Calculated properties

hybrid DFT (HSE06) run on BaLaAgSeS2 (space group Cmcm) finished: computed band gap = 2.5 eV
r2SCAN+rVV10 run on C12H16Cl3N8Ru (space group C2/c, No. 15) finished: computed band gap = 0.7 eV
hybrid DFT (HSE06) run on Co2Sc2O7 (space group I41/a) finished: computed band gap = 2.3 eV
DFT (r2SCAN) run on KAuH2 (space group Pnma) finished: computed band gap = 2.6 eV
hybrid DFT (HSE06) run on Mn(HSO4)2·H2O (space group P21/c, No. 14) finished: computed band gap = 6.2 eV
r2SCAN+U+rVV10 run on Na6FeBr6Cl2 (space group Fm-3m) finished: computed band gap = 3.2 eV
hybrid DFT (HSE06) run on C26H20B2F8N8Pd (space group P-1, No. 2) finished: computed band gap = 3.6 eV
hybrid DFT (HSE06) run on Cs3Pr2TmS6 (cesium praseodymium thulium sulfide) (space group C2/m, No. 12) (remark: 4f levels left out) finished: computed band gap = 3.0 eV
DFT (r2SCAN) run on TiW intermetallic (space group Cmmm, No. 65) finished: computed band gap = 0.0 eV
hybrid DFT (HSE06) run on NaMgInCl6 (sodium magnesium indium chloride) (space group P-31c, No. 163) finished: computed band gap = 5.2 eV
hybrid DFT (HSE06) run on La2PdInO6 (lanthanum palladium indium oxide) (space group P21/c, No. 14) finished: computed band gap = 1.8 eV
hybrid DFT (HSE06) run on Sc2Cl3 (space group C2/m) finished: computed band gap = 1.2 eV